Computed values

formula	symmetry	theory	result
NiZrS2	C2/m	r²SCAN	net magnetic moment μ 0.0 μB/atom
L12 MgPt₃	-	r²SCAN	G 85 GPa; E 224 GPa
Y-Fe compound YFe₅	No. 191	GGA-PBE	net magnetic moment μ 1.6 μB/atom
Cs2MgSiS4	C2	GGA-PBE	ρ_calc 2.79 g/cm^3; E_hull (compound itself excluded from the hull) -6 meV atom⁻¹; atomisation energy per atom 3.71 eV/atom
GeAs2S5	P21	r2SCAN+D4	atomic volume 29 A^3/atom
Zn(OH)₂·3H₂O	No. 1	r2SCAN+rVV10	net magnetic moment μ 0.0 μB/atom
Mg₂TiGeO₆	No. 146	r2SCANh	calculated electronic band gap 4.7 eV
GdPt₂BeSi (gadolinium platinum beryllium silicide)	No. 107	r²SCAN	ρ_calc 12.08 g/cm^3; E_hull (compound itself excluded from the hull) 50 meV atom⁻¹; atomisation energy per atom 5.78 eV/atom; total DOS at the Fermi energy 0.31 per eV per atom
LiIn₅Se₈ (lithium indium selenide)	No. 111	DD-r2SCANH with spin-orbit coupling	smallest vertical gap relative to the band gap Eg, both from DD-r2SCANH 0.00 eV
Sc₃Cu₄Si₄ (scandium copper silicide)	No. 71	r²SCAN	atomic volume 15 A^3/atom
Mg2In4GaSn	P4/mmm	GGA-PBE	ρ_calc 5.89 g/cm^3; E_hull (compound itself excluded from the hull) 40 meV atom⁻¹; atomisation energy per atom 2.29 eV/atom; total DOS at the Fermi energy 0.43 per eV per atom
Tl₂HgSe₄ (thallium mercury selenide)	No. 36	r²SCAN	ρ_calc 7.21 g/cm^3; E_hull (compound itself excluded from the hull) 36 meV atom⁻¹; atomisation energy per atom 2.36 eV/atom
LaTiNbO₆ (lanthanum titanium niobium oxide)	No. 149	r²SCAN	formation enthalpy -3.4 eV/atom
Cs₂SnGeI₆	No. 225	r²SCAN	net magnetic moment μ 0.0 μB/atom
V3MoO6	R3	r2SCAN+U	formation enthalpy -2.4 eV/atom
Ba-Pd-Cu compound Ba₂PdCu₃	No. 191	r²SCAN	bulk modulus K 48 GPa
Ca₄La₃As₃ (calcium lanthanum arsenide)	No. 186	GGA-PBE	atomic volume 31 A^3/atom
KHgBO₃	No. 11	GGA-PBEsol	net magnetic moment μ 0.0 μB/atom
EuCu₂Sb₂ (europium copper antimonide)	No. 129	r²SCAN	atomic volume 22 A^3/atom
SrLuNi₈B₂ (strontium lutetium nickel boride)	No. 191	r²SCAN	ρ_calc 8.44 g/cm^3; E_hull (compound itself excluded from the hull) 10 meV atom⁻¹; atomisation energy per atom 4.97 eV/atom; total DOS at the Fermi energy 0.38 per eV per atom
LiMnCrF₆ (lithium manganese chromium fluoride)	No. 102	r2SCAN+U	max. AM spin splitting 0.22 eV; mean altermagnetic spin-splitting energy ⟨ΔE⟩ 0.040 eV; E(lowest non-altermagnetic order) − E(lowest altermagnetic order) 0.5 meV per magnetic atom
YRh2GaB	Cmcm	r²SCAN	atomic volume 16 A^3/atom
NaMn₂F₆ (sodium manganese fluoride)	No. 163	GGA-PBE	maximum atomic magnetic moment μ_max 3.80 μ_B; saturation magnetic polarisation Js 0.92 T; abs((N_↑ − N_↓)/(N_↑ + N_↓)) at EF 100 %; FM stabilisation energy against the most favourable competing order 18 meV per magnetic atom
Ni-Cu-Be compound Ni₅Cu₄Be₃	No. 123	r²SCAN	atomic volume 10 A^3/atom